First-principles data

With DFT (LDA), we obtain for 2H-SiC (space group P63mc) (started as wurtzite) (remark: doubtful: it includes the strain energy of another functional's geometry) a relative energy E$_{rel}$ (reference: P3m1 structure) of 4.62 meV atom⁻¹.